We ran DFT (PBE) on HfZrSi2O8 (I-4) and found that its formation energy from the elements is -3.0 eV atom⁻¹.